Calculations on Al9 Ca1 Ru2 (space group No. 191) with r2SCAN meta-GGA yield a field gradient Vzz (Ca) of 1.48 ×10²¹ V/m², a field gradient's asymmetry (Ca) of 0.00, a quadrupole coupling size (Ca) of 1.46 MHz, a highest NQR line (Ca) of 0.313 MHz, a field gradient Vzz (Ru) of 7.19 ×10²¹ V/m² and a field gradient's asymmetry (Ru) of 0.00.

With HSE06 hybrid DFT, we obtain for C6H10Cl6N4Sn (space group No. 14) a calculated band gap of 3.89 eV.

With r2SCAN meta-GGA, we obtain for In1 Sn3 Y2 (space group No. 65) an interband ε2 (3 eV) of 15 and an interband ε2 (5 eV) of 7.6.

Calculations on C4 Hf2 Ti3 (space group No. 12) with r2SCAN meta-GGA yield a formation energy of -0.94 eV/atom.

Calculations on Al2 Au5 Zn2 (space group No. 12) with r2SCAN meta-GGA yield a nearest neighbours (Au–Zn) of 2.65 Å and a nearest neighbours (Au–Al) of 2.66 Å.

With r2SCAN meta-GGA, we obtain for Y3FeIn3Ge2 (space group P-62m) an electrons per atom (filled shells, Y 4d) of 2.1, a band centre from the Fermi level (filled shells, Y 4d) of -2.38 eV, an electrons per atom (filled shells, Fe 3d) of 6.8, a band centre from the Fermi level (filled shells, Fe 3d) of -2.02 eV, an electrons per atom (filled shells, In 5s) of 1.1 and a band centre from the Fermi level (filled shells, In 5s) of -6.13 eV.

Calculations on Cu1 Mo1 Ni6 (space group No. 123) with r2SCAN meta-GGA yield a shear modulus of 97.4 GPa, a Young's modulus of 256 GPa, a Poisson ratio of 0.31, a density of 9.57 g/cm³, a hydrostatic bulk modulus of 229 GPa and a universal anisotropy index of 0.94.

With r2SCAN+rVV10, we obtain for Pt1 S6 V2 (space group No. 12) a mean interband ε2 from 800 to 2500 nm of 11.